First-principles data

Crystal  System  Theory  Remark  Result
dried a-SiO2 slab with a free OH coverage of 1.4 nm⁻² and strained Si exposed at the surface  surface Si atom (bonded to 4 O, and to O of the adsorbate; 1.5 Å below the adsorbate-free surface's top heavy atom) beside intact adsorbed butanal, surface coverage 0.69 nm⁻²  r²SCAN ΔSCF on r²SCAN+rVV10 geometries  its lab check passed, but had no case like this; one small patch, and a learned potential made the glass; the surface is metastable, as it has a lower form; at best metastable, as a reacted form is lower  Si 2p3/2 XPS binding energy referred to the vacuum level of the surface before adsorption and calibrated to a single measured peak 109.53 eV; ΔBE(Si 2p3/2) vs. the substrate peak 0.72 eV; initial-state term of ΔE_B(Si 2p3/2) relative to the substrate line 0.97 eV; core-hole screening contribution to the Si 2p3/2 BE shift relative to the substrate signal -0.25 eV
bare NiSi(010), in the setting Pnma, whose b is the shortest axis  surface Si atom (bonded to 5 Ni and Si, and to N of the adsorbate; 1.6 Å below the adsorbate-free surface's top heavy atom) beside reacted NF3 (split into N (on Ni and Si) and 3 × F (on Si)), coverage 0.89 per nm²  PBEsol ΔSCF on r²SCAN+rVV10 geometries  its lab check passed, but had no case like this; the thin slab distorts; the surface is metastable, as it has a lower form; other products may be lower  E_B(Si 2p3/2) (E_F = 0, calibrated to one experimental line) 99.97 eV; ΔBE(Si 2p3/2) vs. the substrate peak 0.21 eV
Si(100)-(2×1), with one Cl on each dimer atom  surface Si atom (bonded to 3 Si, and to F of the adsorbate; 3.3 Å below the adsorbate-free surface's top heavy atom) beside reacted ClF3 (split into Cl (on Si) and 3 × F (on Si)), coverage 0.85 per nm²  PBEsol ΔSCF on r²SCAN+rVV10 geometries  other products may be lower  Si 2p3/2 XPS binding energy referred to the vacuum level of the surface before adsorption and calibrated to a single measured peak 105.91 eV; ΔBE(Si 2p3/2) vs. the substrate peak 0.90 eV
bare C54-TiSi2(001)  surface Si atom (bonded to H, 2 Si and 4 Ti; level with the adsorbate-free surface's top heavy atom) beside adsorbed atomic H, coverage 0.64 per nm²  RPBE ΔSCF on r²SCAN+rVV10 geometries  its lab check passed, but had no case like this; the thin slab distorts; the surface is metastable, as it has a lower form  E_B(Si 2p3/2) (E_F = 0, calibrated to one experimental line) 99.55 eV; ΔBE(Si 2p3/2) vs. the substrate peak 0.47 eV
adsorbate-free CoSi2(111) cut to expose an intact Si-Co-Si sandwich layer  surface Si atom (bonded to 2 Co and 2 Si, and to N of the adsorbate; level with the adsorbate-free surface's top heavy atom; one of 2 alike) beside intact adsorbed NH, surface coverage 0.91 nm⁻²  r²SCAN ΔSCF on r²SCAN+rVV10 geometries  its lab check passed, but had no case like this; a bond of the surface opens  E_B(Si 2p3/2) (E_F = 0, calibrated to one experimental line) 99.40 eV; ΔBE(Si 2p3/2) vs. the substrate peak 0.01 eV; initial-state term of ΔE_B(Si 2p3/2) relative to the substrate line 0.24 eV; core-hole screening contribution to the Si 2p3/2 BE shift relative to the substrate signal -0.23 eV
(2×1)-reconstructed Si0.5Ge0.5(100) with each dimer atom capped by a single H  Si atom (in Cl2Si; bonded to 2 Cl, and to Si and Ge of the surface) of reacted SiCl2 (inserted into a surface Ge-Si bond), surface coverage 0.82 nm⁻²  r²SCAN ΔSCF on r²SCAN+rVV10 geometries  its lab check passed, but had no case like this; one random arrangement of the alloy; other products may be lower  Si 2p3/2 XPS binding energy referred to the vacuum level of the surface before adsorption and calibrated to a single measured peak 105.91 eV; ΔBE(Si 2p3/2) vs. the substrate peak 1.95 eV; initial-state term of ΔE_B(Si 2p3/2) relative to the substrate line 1.33 eV; core-hole screening contribution to the Si 2p3/2 BE shift relative to the substrate signal 0.62 eV
(2×2)-O_hcp/Ru(0001) at θ_O = 0.25  Si atom (in Br2Si; bonded to 2 Br, and to O and Ru of the surface) of reacted SiBr4 (split into Br2Si (on O and Ru) and 2 × Br (on Ru)), surface coverage 0.99 nm⁻²  RPBE ΔSCF on r²SCAN+rVV10 geometries  its lab check passed, but had no case like this; other products may be lower  E_B(Si 2p3/2) (E_F = 0, calibrated to one experimental line) 100.42 eV
bare (0001) β-Si3N4  surface Si atom (bonded to 3 N, and to N of the adsorbate; 0.1 Å below the adsorbate-free surface's top heavy atom) beside the adsorbed product of the step Hf(NEtMe)4 → Hf(NEtMe)3* + NEtMe*, surface coverage 0.67 nm⁻²  PBEsol ΔSCF on r²SCAN+rVV10 geometries  its lab check passed, but had no case like this; the surface is metastable, as it has a lower form; the product may have lower forms  Si 2p3/2 XPS binding energy referred to the vacuum level of the surface before adsorption and calibrated to a single measured peak 106.14 eV; ΔBE(Si 2p3/2) vs. the substrate peak -0.59 eV